HSE06 (relaxed in HSE06) gives interstitial O in amorphous In-Ga oxide (In:Ga = 1:5) (at a site where it rests at charge 0 as a peroxide ion, with O bonded to Ga at 1.94 Å, Ga at 1.95 Å, and O bonded to Ga at 1.94 Å) (remark: a learned potential made the glass; not checked against measurements, and a related check on crystals missed; one site in one model) an Ec − ε(−/0) of 0.79 eV and an ε(−/0) − Ev of 2.05 eV.
PBEsol gives the band of the O-H stretch of hydrogen-bonded OH bonded to Si (mixed with the C-H stretch of CH3 bonded to N; the 3rd highest in wavenumber of 3 such; one mode per cell) at the reacting site before the step O-H* + O-SiMe2(NMe2)* → (O)2SiMe2* + HNMe2 (earlier: SiMe2(NMe2)2 binds at O-H and loses NMe2 as HNMe2) on a-SiO₂ (4.1 OH/nm²) (1.5 nm² supercell) (remark: one small patch, and a learned potential made the glass) an average interatomic distance in the bonds that stretch of 1.023 angstrom.
rev-vdW-DF2 gives CH₃CH(CH₃)N* dissociation to CH₃C(CH₃)N* + H* on the NiSi(111) surface exposing both Ni and Si a transition-state C–H bond length for the bond being broken of 1.50 angstrom, an absolute value of the transition-state imaginary frequency, frozen slab of 694 cm⁻¹, a q_ads(TS), net Bader charge of -1.47 e and a ZPVE correction to the forward barrier height of -0.16 eV.
optB88-vdW//rev-vdW-DF2 gives the reaction Ru(CH3)Cp(CO)* → Ru(CH3)(Cp)* + CO* on Ru(0001) (remark: this method puts whole depositions too far uphill) a ΔE_rxn (species adsorbed separately) of -0.34 eV.
r2SCAN-D4//ωB97X-D3(BJ) predicts that gaseous CH2Br (name: bromomethyl radical) has an adiabatic ionisation potential (AIP) of 8.79 eV.
r2SCAN+SOC gives cubic BaNbO₃ (relaxed using the r2SCAN functional) a ρ₀λ product (constant mean free path approximation) of 15.4 ×10⁻¹⁶ Ω m².
r2SCAN predicts that the Σ11 (995)/(-3 -3 13)[1-10] asymmetric tilt grain boundary in fcc Ir (remark: this method missed its lab check) has an EGB of 1.356 J/m2 and an area-normalised excess volume of 0.24 angstrom.
PBEsol at r2SCAN's lattice gives the nitrogen–magnesium complex (N_{O}–Mg_{Hf}) in monoclinic HfO₂ (charge state +2, 3-fold coordinated O site, C1 symmetry) a length of the shortest N–O bond at the defect center of 1.318 angstrom.
r2SCAN gives an In atom (neighbours O at 2.15, 2.19, 2.21 and 2.24 Å; nearest metal Ga at 3.12 Å; 2.0 Å from the defect) with the most spin in its sphere at an O vacancy holding one H (charge 0; as H on metal; the missing O was bonded to 1 In, 1 Ga and 1 Zn; nearest metals Ga at 1.9 Å, In at 2.0 Å, Zn at 2.3 Å, In at 2.8 Å and Ga at 3.0 Å) in amorphous multicomponent oxide with In, Ga and Zn cations in a mole ratio of 3:2:1 (remark: a learned potential made the glass; it may ionize in a larger cell; this form is never the stable one in HSE06) a s contribution to the local spin moment in the PAW sphere of 0.146 electrons, a p-electron spin moment of the atom within its PAW sphere of 0.072 electrons and a d component of the site-projected spin magnetisation (PAW sphere) of 0.003 electrons.
LAK on r2SCAN geometries predicts that a Ga atom (bonded to 4 O at 1.76 to 1.87 Å) in amorphous Ga-Zn oxide (Ga:Zn = 2:1) (defect-free, quenched sample 1) (remark: such values missed their lab check; a learned potential made the glass; the sign means little, as η is near 1) has a NQCC C_Q for Ga-71 of -19.4 MHz.
ωB97M-V//ωB97X-D3(BJ) predicts that the gas-phase dissociation Ti(NH2)2(NMe2)2⁺ → Ti(NH2)2(NMe2) + NMe2⁺ (remark: not checked against measurements; a ground state's spin is unsure; the ion is taken intact, though it has a lower isomer) has a 0 K dissociation energy of 4.93 eV.
HSE06 on r2SCAN geometries gives an In atom (neighbours O at 2.07, 2.12, 2.24, 2.29, 2.29 and 2.42 Å; nearest metal Zn at 3.14 Å; 4.12 Å from the defect) at an O vacancy (charge +1; the missing O was bonded to 1 In and 2 Zn; nearest metals Zn at 1.8 Å, In at 2.0 Å, Zn at 2.3 Å, Zn at 3.4 Å and Zn at 3.5 Å) in amorphous indium zinc oxide with an atomic In:Zn ratio of 1:1 (remark: a learned potential made the glass; this form is never the stable one in HSE06) a s contribution to the local spin moment in the PAW sphere of 0.001 electrons, a p-electron spin moment of the atom within its PAW sphere of 0.001 electrons and a d component of the site-projected spin magnetisation (PAW sphere) of 0.001 electrons.
r2SCAN on r2SCAN+rVV10 geometries gives a surface N atom (bonded to 3 Si; 2.0 Å below the adsorbate-free surface's top heavy atom; N-Si 1.73 to 1.77 Å) beside reacted HfCl4 (split into Cl2Hf (on N and Si) and 2 × Cl (on Si)) on clean β-Si₃N₄(101̄0) surface (surface coverage 0.76 nm⁻²) (remark: other products may be lower) a Bader atomic charge q(N) in the electronic ground state of -2.30 e and a net Bader charge of the core-ionized nitrogen atom, core-hole charge included of -1.72 e.
r2SCAN gives Hf₀.₅Zr₀.₅O₂:Ti (Pca2₁, Ti on 12.5% of cation sites) (fully relaxed at zero stress, one Hf₁₄Zr₁₄Ti₄O₆₄ special quasirandom structure, uniform switching path that exchanges the polar and spacer layers) (remark: not checked against measurements) an energy of the polarization-reversed state with respect to the starting state, for a fixed dopant arrangement of -1.4 meV per formula unit and a spontaneous polarization Ps (half the switched charge along c) of 45.5 μC/cm².
DD-RSH-CAM gives an arsenic atom occupying a fluorine lattice site (As_{F}) in CaF₂ in Fm3̄m (remark: a charge may not be stable; the host's gap may be too wide) an ε(3+/4+) − Ev of 6.50 eV, an Ec − ε(3+/4+) of 6.84 eV, an ε(2+/3+) − Ev of 6.55 eV and an Ec − ε(2+/3+) of 6.79 eV.
r2SCAN gives a titanium atom occupying a lanthanum lattice site (Ti_{La}) in A-La₂O₃ (minimum-energy configuration at every charge state) (remark: the supercell may bias an open shell's anisotropy; not checked against measurements) a strain derivative of the defect formation energy, dE_f/dε, for biaxial tension in the (001) plane, q = +2, EF at the VBM of 192 meV/%, a strain sensitivity of the defect formation energy under [100] uniaxial tensile stress, signed minimum over orientations (q = +2, Fermi level at VBM) of 12 meV/% and a max. dE_f/dε over orientations (uniaxial stress ∥ [100], tensile ε > 0, q = +2, EF = E_VBM) of 49 meV/%.
B3LYP-D4/C-PCM predicts that the aqueous cleavage of the Si-Si bond of Si(OSiH3)3-SiH3 (a cluster model of silicon under its native oxide) by F⁻ (3 further explicit waters, etchant at 1 mol/L, associative path) (remark: this method missed its lab check) has a Gibbs free energy increase at 25 °C between the two points that define the ωB97M-V barrier of 79.4 kJ/mol.
HSE06 gives B and La co-doped wurtzite AlN (12.5% and 12.5% of cation sites, respectively) (fully relaxed, single Al₃₆B₆La₆N₄₈ SQS) (remark: this method missed its lab check) a computed bandgap (counting any defect levels) of 3.5 eV.
rev-vdW-DF2 predicts that the ligand dissociation step Al[MeC(NiPr)2](C₂H₅)₂* → Al(C₂H₅)₂* + MeC(NiPr)2* on the Al/Ni-terminated (110) facet of NiAl (iPr-amd: N,N'-diisopropylacetamidinate) (remark: a much lower path may exist; DFT didn't follow the whole path) has a transition-state Al–N bond length for the bond being broken of 2.54 angstrom, an absolute value of the transition-state imaginary frequency, frozen slab of 96 cm⁻¹, a q_ads(TS), net Bader charge of -0.26 e and a ZPVE correction to the forward barrier height of 0.01 eV.
PBE0-D3(BJ) gives gaseous Ru(dmae)2 (dmae: 2-dimethylaminoethoxo) (remark: a ground state's spin is unsure) a d(Ru-O), centre to ligand of 1.970 angstrom, a d(Ru-N), centre to ligand of 2.128 angstrom, a q(Ru) of the central atom, IAO of 0.74 e and an atoms-in-molecules (AIM) charge of the central Ru atom of 1.03 e.
r2SCAN-D4//ωB97X-D3(BJ) predicts that Cl atom loss from gaseous GaClBr to form GaBr (remark: not checked against measurements) has a bond dissociation energy (BDE) at 0 K of 2.30 eV.
HSE06 on r2SCAN geometries predicts that an O atom (bonded to 1 Ga and 2 Zn; 2.67 Å from the defect) at interstitial H (charge -1; as H on metal; nearest metals Zn at 1.6 Å, Zn at 1.9 Å, Ga at 2.2 Å, Ga at 3.0 Å and Ga at 3.1 Å) in amorphous gallium zinc oxide with an atomic Ga:Zn ratio of 1:1 (remark: such values missed their lab check; a learned potential made the glass; usually not the lowest form at this charge) has an oxygen-17 quadrupolar coupling C_Q of 5.72 MHz.
HSE06-D3(BJ)//r2SCAN+rVV10 gives the reaction RuCpEt(CO)2 → C9H9O2Ru* + H* (by C-H scission; RuCpEt(CO)2 = dicarbonyl(cyclopentadienyl)(ethyl)ruthenium) on model native oxide of Cu: Cu₂O(100), bridging OH coverage 5.6 per nm² (1.43 nm² surface unit cell) (remark: not checked against measurements) a reaction energy to the adsorbed products relative to the separated reactants (annealed surface) of -0.82 eV.
PBEsol predicts that the Σ7 (21-30)[0001] symmetric tilt grain boundary in hcp Os (remark: not checked against measurements) has a separation work of 6.48 J/m2.
r2SCAN on r2SCAN+rVV10 geometries predicts that the reaction Si-N + NH3 → Si-NH2 + H-N of one molecule with one Si-N bond in amorphous Si₂₈B₂₄N₅₄C₈H₁₀ cell representing SiBCN with 8 at.% H (one site chosen for a low TS energy: bond length 1.71 Å, Si under attack bound to 2 N and 1 C, departing N bound to 3 Si at 112° and 114° from the bond) (remark: barely checked against measurements; the glass is a bond-switching model; this glass's gap and easiest reactions may be those of defects; probably about 0.2 eV too low, to judge by coupled cluster on molecules; the attacked bond doesn't fully break) has a ΔE‡ (relative to the separated gas molecule and glass) of -0.13 eV and an Ea (from the molecule's lowest state next to the bond) of 1.48 eV.
HSE06-D3(BJ) on r2SCAN+rVV10 geometries predicts that one N2 molecule on free-standing monolayer h-BN with a ten-atom hole (two fused rings) whose 8 rim atoms each carry one H (at the saddle point for crossing the sheet, with one of the relaxed defect's two inequivalent sides defined as upper) has a computed occupied–unoccupied gap at the Brillouin-zone centre (94-atom periodic sheet) of 4.99 eV.
LDA on r2SCAN+rVV10 geometries gives a shorted HfO₂-based FeCAP (Pca21 phase, (001) orientation) with CoSi₂(001) electrodes terminated by silicon (thickness = 8 cation planes, misfit strain applied to the fluorite-type CoSi₂ electrodes, abrupt interfaces and a single domain assumed, polarization w.r.t. nonpolar cubic fluorite) (remark: the same calculation in HSE06 missed its lab check; the electrode is strained by up to 5.6%) an electron barrier height for polarization directed away from the interface of 1.50 eV, an electron Schottky barrier height with polarization pointing toward the interface of 1.43 eV, a p-type SBH (polarization away from the interface) of 2.78 eV and a hole injection barrier at the electrode to which the polarization points of 2.84 eV.
LAK on r2SCAN geometries predicts that an In atom (bonded to 4 O; 2.99 Å from the defect) at an O vacancy (charge 0; the missing O was bonded to 3 In and 1 Zn; nearest metals In at 1.8 Å, Zn at 2.4 Å, In at 2.6 Å, In at 2.7 Å and In at 3.0 Å) in amorphous indium zinc oxide with an atomic In:Zn ratio of 5:1 (remark: such values missed their lab check, which had only other elements; a learned potential made the glass; it may ionize in a larger cell) has a nuclear quadrupole interaction constant C_Q(¹¹⁵In) of 280 MHz.
r2SCAN-D4//ωB97X-D3(BJ) gives the gas-phase dissociative electron attachment e⁻ + SnH2(NCMe) → SnH2⁻ + MeCN (NCMe: acetonitrile) (remark: not checked against measurements) a thermochemical threshold at 0 K of -0.66 eV.
r2SCAN predicts that an O atom (bonded to 4 Zn; 3.07 Å from the defect) at an O vacancy holding one H (charge +1; as H on metal; the missing O was bonded to 1 Ga and 3 Zn; nearest metals Zn at 1.5 Å, Zn at 2.1 Å, Zn at 2.1 Å, Ga at 2.4 Å and Zn at 3.4 Å) in amorphous gallium zinc oxide with an atomic Ga:Zn ratio of 1:5 (remark: not checked against measurements; a learned potential made the glass; without the cell's charged background, about 0.2 eV higher per unit of positive charge; with the core hole its sign may differ) has an initial-state contribution to the O 1s binding energy shift from the average over O atoms in the defect-free film of 0.44 eV and a ΔEB(O 1s, initial state) with respect to the same site in the defect-free cell of 0.12 eV.
HSE06 gives P42/nmc tetragonal Hf₀.₅Zr₀.₅O₂ containing 6.25% titanium on the metal sites (fully relaxed, single Hf₁₅Zr₁₅Ti₂O₆₄ SQS) (remark: the same calculation in r2SCAN+rVV10 missed its lab check; the tetragonal cell is distorted, and is tetragonal only on average; the cell is held, and may deform if free; functionals disagree widely) an εr^S (static, mean) of 47.1, a smallest principal component of the clamped static dielectric tensor of 18.4, a median principal value of the static relative permittivity tensor, constant strain of 57.7 and a maximum principal value of the clamped static dielectric tensor (constant strain) of 65.2.
RPBE on rescaled r2SCAN geometries predicts that one O atom captured by the Ru monovacancy in RuAl in Pm3̄m (remark: not checked against measurements) has a base-10 logarithm of the number of vacancies per host atom needed to bind half of the oxygen atoms at 100 °C of -14.2, a base-10 logarithm of the number of vacancies per host atom needed to bind half of the oxygen atoms at 400 °C of -8.3 and a base-10 logarithm of the number of vacancies per host atom needed to bind half of the oxygen atoms at 800 °C of -5.6.